Computed values

compound; symmetry; case; method; remark; result
single Nb atom on freestanding monolayer 1H-MoS2 with a V_Mo defect; -; where it lands, in a periodic sheet of 80 atoms; r2SCAN+rVV10; -; "top filled electronic level, measured from the vacuum level on the side where the atom sits -6.11 eV; LUMO level, with the atom-side vacuum level as zero -5.98 eV"
one Mo adatom on unsupported graphene with one missing C atom, under 2% biaxial tension; -; -; r2SCAN+rVV10; "not checked against measurements; leaving the opening costs more"; cross-layer diffusion barrier starting at the landing site 3.71 eV
N(Si)2(Ga) dangling-bond defect near the interfaces of Si3N4 with the polar faces of Al0.25Ga0.75N; -; 1.1 Å into the amorphous Si3N4 from interface 1, the metal face, (0001), of Al0.25Ga0.75N against Si3N4, total charge 0, reaction: N• + H2 → N-H + H; hybrid DFT (HSE06); "one path at one site in one model; the released atom ends up bonded, not free; not checked against measurements"; "forward energy barrier 0.17 eV; back-reaction barrier, Eb,rev 2.03 eV; ΔE_rxn -1.86 eV"
Cu monomer on a monolayer of Pt strained pseudomorphically to Ir(111); -; -; DFT (PBEsol); "not checked against measurements; the added element's arrangement is assumed"; lowest-barrier direction's hop activation energy 0.169 eV
interstitial H in amorphous InGaZnO4 (cooled at 270 K/ps); -; charge +1, as a hydroxyl whose O is bonded to Zn at 1.98 Å, Zn at 1.99 Å, In at 2.13 Å, with the next O 1.47 Å from H; DFT (r2SCAN); "a learned potential made the glass; this method's wavenumbers just missed their lab check"; "harmonic O–H stretch wavenumber 2449 cm-1; R_O-H 1.030 Å; Bader atomic charge of H 0.63 e"
hydroxylated ZrO2(-111) in the monoclinic phase, with 4.5 bridging OH/nm²; -; "bis(ethylcyclopentadienyl)ruthenium adsorbed on a full inhibitor layer of bis(dimethylamino)dimethylsilane (bound by SiMe2(NMe2)2 + H* → SiC4H12N* + C2H7N; 2.3 per nm²), 1.33 nm² cell"; transition-state theory on HSE06-D3(BJ)//r2SCAN+rVV10; "not checked against measurements; the reference layer relaxed to a lower form; with estimated vibrations"; log10 of the molecular desorption rate constant in s⁻¹ at 150 °C 11.8
acac adsorbed on Ni(111); -; acac: acetylacetonate; rev-vdW-DF2; this method missed its lab check; formation energy E_f with respect to gaseous CH4, H2O and H2 4.24 eV
diamond (C); -; Ge_{C}–H_{i} complex, charge +1, atom: C with 3 C at 1.51 to 1.52 Å and 1 Ge at 1.77 Å, 1.8 Å from the defect; r2SCAN ΔSCF; such values missed their lab check; "EB(C 1s) − EB(C 1s, perfect crystal) -0.42 eV; initial-state contribution to the C 1s core-level shift relative to the perfect crystal -0.36 eV; screening contribution to the C 1s binding-energy shift with respect to the pristine crystal -0.06 eV"
amorphous gallium zinc oxide with an atomic Ga:Zn ratio of 1:5; -; "O atom (bonded to 1 Ga and 2 Zn; 3.43 Å from the defect) at interstitial H (charge -1; as a hydroxyl; nearest metals Zn at 2.2 Å, Ga at 2.3 Å, Zn at 2.5 Å, Zn at 2.6 Å and Zn at 2.7 Å)"; HSE06 on r2SCAN geometries; "such values missed their lab check; a learned potential made the glass; metals trap two of the electrons, and in HSE06 such forms are almost never as stable as charge +1; includes a lasting rearrangement of the glass"; ¹⁷O C_Q 4.26 MHz
Ru; #194; vacancy-assisted Hf migration, on Ru's site, paired with a vacancy of Ru; DFT (r2SCAN); not checked against measurements; "migration barrier in all three dimensions 2.28 eV; peak energy of the highest impurity–vacancy exchange step, measured from the most strongly bound impurity–vacancy pair 0.65 eV; solute–vacancy binding enthalpy at 0 K (positive when the pair is bound) 0.35 eV"
otherwise H-covered Ge(001)-2×1; -; "reaction SiHCl3(g) → SiHCl2* + Cl* (dissociative adsorption; SiHCl2 goes to the Ge atom and Cl to the Si atom) at the two atoms of one dimer (bare Ge and bare Si), 2.56 nm² cell"; transition-state theory on HSE06-D3(BJ)//r2SCAN+rVV10; r2SCAN+rVV10 missed its lab check on barriers; "common logarithm of the barrier-crossing frequency per free site, in s⁻¹, from the gas at 1 Torr and 300 °C 2.9; common logarithm of the barrier-crossing frequency per free site, in s⁻¹, from the gas at 1 Torr and 400 °C 2.6; common logarithm of the barrier-crossing frequency per free site, in s⁻¹, from the gas at 1 Torr and 500 °C 2.4; lg(k/s⁻¹), adsorbed state → TS, at 300 °C 8.9; lg(k/s⁻¹), adsorbed state → TS, at 400 °C 9.3; lg(k/s⁻¹), adsorbed state → TS, at 500 °C 9.6"
a-InGaZnO (In:Ga:Zn = 2:1:2); -; hydroxyl's O at an O vacancy holding two H (charge +2); DFT (r2SCAN); "such values missed their lab check; a learned potential made the glass; some sites aren't minima in HSE06"; "average magnitude of C_Q = e²qQ/h for ¹⁷O across 4 sites 4.34 MHz; smallest absolute ¹⁷O NQCC (C_Q) of 4 oxygen sites 3.42 MHz; unsigned ¹⁷O QCC (C_Q), max. over 4 sites 4.97 MHz; 1σ variation over 4 sites in the unsigned ¹⁷O NMR quadrupolar coupling C_Q 0.67 MHz"
initially unpassivated NiAl(110) with nitrogen adsorbed to an areal density of 4.3 atoms/nm²; -; 0.92 nm² cell; r2SCAN+rVV10; "a rebuilt layer, which a real surface needn't reach; this method missed its lab check on level shifts"; "WF 4.67 eV; change in surface work function compared with the surface before modification -0.20 eV"
theta-CuAl2; #140; Nb_{Al} center; RPBE; not checked against measurements; "P_min, lowest principal value of the elastic dipole tensor Pij (P > 0 for expansion) -1.9 eV; second-largest principal component of the elastic dipole tensor (positive if the defect expands the lattice) 0.1 eV; largest eigenvalue of the defect force-dipole tensor (positive when the defect expands the lattice) 2.3 eV"
Heusler Ni2HfAl; #225; -; r2SCAN + Boltzmann transport with electron-phonon scattering; this method missed its lab check; "intrinsic (phonon-limited) resistivity ρ at 295 K 38.4 uOhm cm; electron mean free path λ at 295 K, from the ρλ product and the phonon-limited resistivity 2.46 nm"
O-site vacancy at the (100)-plane 180° domain wall in Pca2₁ orthorhombic HfO2; -; with the tetragonal pattern kept and the polar layers in register, charge 0, defect at (0.25, 0.25, 0.25) of the non-polar parent's cell, 4-fold O site, one defect per 51 Å² of wall; HSE06 on r2SCAN+rVV10 geometries; "not checked against measurements; the fixed cell favours places midway through a step"; defect binding energy at the domain wall, where positive values favor binding 0.026 eV
O at an interstitial site in amorphous In-Ga-Zn oxide (In:Ga:Zn = 5:1:6 at. ratio); -; at a site where it rests at charge 0 as a peroxide ion, with O bonded to Zn at 1.97 Å, Zn at 1.99 Å, and O bonded to In at 2.15 Å, In at 2.24 Å, Fermi level at the conduction band minimum, against ½O2; HISS; "a learned potential made the glass; not checked against measurements, and a related check on crystals missed; a single hole may be bound too weakly; one site in one model"; defect formation energy, q = -1 0.53 eV
SiMe3(OH) adsorbed on bare cubic TaN(100), distorted; -; coverage 0.65 per nm², reacted: split into SiC3H9 (on N) and OH (on Ta), 1 Si-O bond opened; vdW-DF2; "the same calculation in r2SCAN+rVV10 missed its lab check; the thin slab distorts; the surface is metastable, as it has a lower form; other products may be lower"; ΔE_ads, reactive, from the gas phase (exothermic < 0) -1.20 eV
Si-terminated C49-TiSi2(021) with one Ti atom 4.2 Å below the surface replaced by O; -; axes a < c < b, O relaxes off the site; r2SCAN+rVV10 on rescaled rev-vdW-DF2 geometries; "the same calculation in rev-vdW-DF2 missed its lab check on pure metals; the real surface would probably be partly covered by its own adatoms"; "ΔE for host + H2O(g) → host with O replacing one Ti + H2(g) + Ti(s) 3.65 eV; segregation energy ΔE_seg referenced to a like site 4.5 Å beneath the surface (negative values favour this site) 0.05 eV"
hexagonal GaN; -; H_{N} center, neutral, H relaxed off the site, like an interstitial beside a vacancy; DFT (r2SCAN); -; "hydrogen–gallium separation for the 4th closest Ga in the combined coordination environment of H and its unrelaxed site 2.74 Å; H–Ga stretching force constant for the 4th nearest Ga among the neighbors of H and of its initial site 0.5 eV/Å²"
beta-Ga2O3; C2/m; Mg on Ga's site next to interstitial Ga, charge +2, on the Ga site with 4 O at 1.84 to 1.87 Å and the Ga site with 6 O at 1.94 to 2.07 Å; DFT (r2SCAN); -; "average Bader charge of 2 O atoms 3.2 Å from the defect center -1.36 e; average Bader charge of 2 O atoms 3.3 Å from the defect center -1.31 e; QTAIM charge of a single O atom 4.1 Å away from the defect centre -1.33 e; QTAIM charge of a single Ga atom 4.2 Å away from the defect centre 1.87 e; QTAIM charge of a single O atom 4.2 Å away from the defect centre -1.37 e"
3C-SiC; #216; Gd_{C} center, charge +3, Gd relaxed off the site, no free-carrier scattering, 1e20 defects/cm³; r2SCAN + T-matrix and Boltzmann transport; this method missed its lab check on dopants that give free carriers; "average mass-only phonon-defect scattering rate at 2 THz 2.6 ns⁻¹; average mass-only phonon-defect scattering rate at 3 THz 27 ns⁻¹; average mass-only phonon-defect scattering rate at 4 THz 350 ns⁻¹; average mass-only phonon-defect scattering rate at 6 THz 180 ns⁻¹; average mass-only phonon-defect scattering rate at 8 THz 71 ns⁻¹; average mass-only phonon-defect scattering rate at 12 THz 77 ns⁻¹"
YCp3 adsorbed on hydroxylated α-Al2O3(0001), with 15.3 bridging OH per nm²; -; coverage 0.73 per nm², intact; rev-vdW-DF2//r2SCAN+rVV10; not checked against measurements; adsorbate binding energy Eb (more negative = stronger binding) -0.80 eV
CH2CC* + O* → CHCC* + OH* step on the (211) surface of Rh; -; -; optB88-vdW//rev-vdW-DF2; the same calculation in rev-vdW-DF2 missed its lab check; ΔE‡ from the separately adsorbed reactants 1.35 eV
dimerized Si(100) (2×1) fully covered by OH/H pairs, one per dimer, with the OH groups in line along one side of the row; -; "O atom (in a molecule with no bond to the surface; bonded to H and C; accepting an H bond from O, donating an H bond to O) of intact adsorbed EtOH, coverage 0.85 per nm²"; PBEsol ΔSCF on r2SCAN+rVV10 geometries; -; EB(O 1s) (adsorbate-free surface E_vac = 0, calibrated to one experimental line) 537.17 eV
monoclinic ZrO2, space group P21/c, with Al on 6.25% and Ta on 6.25% of cation sites; -; stress-free, one quasi-random Zr28Al2Ta2O64 cell; HSE06 on r2SCAN+rVV10 geometries; not checked against measurements; total energy relative to the ferroelectric orthorhombic phase (Pca21) -62.7 meV per formula unit
amorphous indium zinc oxide with an atomic In:Zn ratio of 5:1; -; "O atom (bonded to 3 In; 3.38 Å from the defect) at an O vacancy (charge 0; the missing O was bonded to 3 In; nearest metals In at 1.9 Å, In at 2.5 Å, In at 2.5 Å, In at 3.1 Å and In at 3.3 Å)"; DFT (r2SCAN); "not checked against measurements; a learned potential made the glass; it may ionize in a larger cell; with the core hole its sign may differ"; "O 1s binding energy shift without final-state effects, relative to the O average in the defect-free film -0.19 eV; defect-induced initial-state shift in the O 1s binding energy of the same atom 0.18 eV"
gas-phase silylation Pt(CH3)2(cod) + SiH4 → Pt(SiH3)(CH3)(cod) + CH4; -; cod: 1,5-cyclooctadiene; ωB97X-D3(BJ); -; "relative entropy ΔS of the singlet TS in step 2 of 2 at 298 K and 1 bar (separated reactants as zero) -153.2 J/(mol K); ZPE(TS) − ΣZPE(separated reactants) for step 2 of 2 on the singlet path 8.4 kJ mol⁻¹"
bare Cu(111) surface; -; "reaction [C6H6N]* + Hf(OtBu)4 → OtBu* + [C6H6N]Hf(OtBu)3 (Hf(OtBu)4 = tetrakis(tert-butoxo)hafnium) at a full inhibitor layer of aniline (bound by aniline → C6H6N* + ½ H2; 5.4 per nm²), 1.48 nm² cell, gas at 10 Pa"; transition-state theory on rev-vdW-DF2//r2SCAN+rVV10; "not checked against measurements; a surface atom is drawn up, over an unknown barrier; an inhibitor lifts off the surface, over an unknown barrier; an unconfirmed saddle; with estimated vibrations"; "Arrhenius activation energy referenced to the adsorbed state at 250 °C 1.96 eV; log10 k_fwd (k_fwd in s⁻¹, adsorbed reactant) at 250 °C -7.3; log10(k_rev/s⁻¹) at 250 °C 7.2; base-10 logarithm of the reactive sticking coefficient, 250 °C -23.3"
zinc-blende ZnTe; -; As_{Zn} center; hybrid DFT (HSE06); a charge may not be stable; photoluminescence linewidth at 300 K for recombination of a valence-band hole with the defect in charge state 0 0.46 eV
aqueous-phase B–O bond scission by H2O, assisted by H3PO4, in the BF2–OSi(OH)3 cluster model of borosilicate glass; -; 3 further explicit waters, etchant at 1 mol/L, associative path; ωB97M-V/C-PCM//B3LYP-D4; "this method missed its lab check; no saddle was found, so a constrained structure stands in for it; in ωB97M-V/SMD it lies below a neighboring minimum, so is no barrier from that side"; G_rel of the 1st TS (forming B–O bond, 25 °C, zero at separated reactants) 9.8 kJ mol⁻¹
amorphous indium gallium oxide with an atomic In:Ga ratio of 1:5; -; Ga atom (bonded to 4 O at 1.80 to 1.94 Å), defect-free, quenched sample 2; DFT (r2SCAN); "such values missed their lab check; a learned potential made the glass"; "⁷¹Ga quadrupolar coupling constant C_Q -22.7 MHz; electric field gradient asymmetry parameter 0.62"